Calculated properties

According to r2SCAN + a Boltzmann size-effect model, Ni₂CaGe₂ (I4/mmm) ((001) single crystal, in-plane transport perpendicular to [100], fully diffuse surface scattering (p = 0)) (remark: not checked against measurements; its bulk resistivity comes from a calculation that missed its lab check) has a square-wire resistivity at 295 K and 5 nm linewidth of 36.9 micro-ohm cm, a square-wire resistivity at 295 K and 10 nm linewidth of 28.1 micro-ohm cm and a square-wire resistivity at 295 K and 20 nm linewidth of 23.6 micro-ohm cm.

At the r2SCAN level, the B interstitial at the Σ9 [11̄0](114) symmetrical tilt boundary in bcc Mo (uniaxial tensile strain along the GB normal at 0 K with fixed transverse dimensions, one boron atom per 0.21 nm² of GB, bicrystal of 36 sites, 4.5 Å wide at its narrowest, 14 Å between GBs) (remark: not checked against measurements; usually a few % past an instability) shows an ideal strength in tension, taken as the highest normal stress of 40.4 GPa.

At the r2SCAN ΔSCF on r2SCAN+rVV10 geometries level, an I atom (in HfI3; bonded to Hf, and to Hf of the surface; one of 2 alike) of reacted HfI4 (split into HfI3 (on Hf and O) and I (on Hf)) on hydroxylated monoclinic HfO₂(1̄11) surface (2.3 terminal OH/nm², 2.3 bridging OH/nm²) (adsorbed at an areal density of 0.76/nm²) (remark: not checked against measurements; other products may be lower) shows a ΔE_B(I 3d5/2) relative to Hf-bonded I in HfI₄ gas of -1.86 eV, an initial-state contribution to the I 3d5/2 core-level shift relative to I bonded to Hf in gas-phase HfI₄ of -0.87 eV and an I 3d5/2 core-level shift minus its initial-state part, relative to I bonded to Hf in gas-phase HfI₄ of -0.99 eV.

According to detailed balance with unit sticking on r2SCAN+rVV10//rev-vdW-DF2, atomic Cl adsorbed on Ni/Si-terminated NiSi(010) (axes b < a < c) (remark: the same calculation in rev-vdW-DF2 missed its lab check on binding energies) has a log10 of the thermal desorption rate constant k_des in s⁻¹ at 200 °C of -25.6, a log10 of the thermal desorption rate constant k_des in s⁻¹ at 300 °C of -18.7 and a log10 of the thermal desorption rate constant k_des in s⁻¹ at 400 °C of -13.9.

According to PBEsol, a 5-atom Cu cluster on bare wurtzite ZnO(10-10) (lowest form found, unreacted with the surface) (remark: the same calculation in r2SCAN+rVV10 missed its lab check) has a per-atom dissociation energy of the supported cluster into isolated adatoms of 0.99 eV, an energy to remove one atom from the cluster as an isolated adatom of 1.30 eV, an energy per atom relative to the bulk metal of 1.16 eV, an average binding energy per atom of the supported cluster, free-atom reference (positive = bound) of 2.91 eV and a reaction energy for dissociation into adsorbed fragments of 3 and 2 atoms of 1.19 eV.

According to r2SCAN+rVV10, one Zr atom on substrate-free monolayer 1H-MoS₂ with an isolated O_S point defect in the top S sublayer (adsorption site on approach from below) (remark: this method missed its lab check) has a z coordinate relative to the sheet's mid-plane of -3.11 angstrom.

According to ωB97M-V/SMD//B3LYP-D4, the aqueous PO(OH)₂-OPO(OH)₂ + HF reaction (P–O cleavage, cluster model of phosphosilicate glass) (3 additional explicit water molecules, 1 M etchant, associative mechanism) (remark: this method missed its lab check) has a gas-phase electronic energy term in the Gibbs free energy barrier ΔG‡ at 25 °C of 124.6 kJ/mol, a continuum solvation contribution to the Gibbs energy of activation at 25 °C of -52.6 kJ/mol, a ZPE correction to the activation free energy at 25 °C of 6.2 kJ/mol, a finite-temperature enthalpy correction to the Gibbs free energy barrier (without ZPVE) at 25 °C of -1.2 kJ/mol and an entropic contribution (−TΔS‡) to the Gibbs free energy of activation at 25 °C of 2.7 kJ/mol.

According to scalar-relativistic ωB97M-V, a single gas-phase pair of neutral Zr and Ba atoms (lowest potential curve found, separated-atom asymptote set to zero) (remark: not checked against measurements) has an interatomic potential at 0.35 Å of 8508.4 eV, an interatomic potential at 0.4 Å of 5845.8 eV, an interatomic potential at 0.45 Å of 4203.0 eV, an interatomic potential at 0.5 Å of 3123.2 eV, an interatomic potential at 0.6 Å of 1794.4 eV and an interatomic potential at 0.7 Å of 1047.0 eV.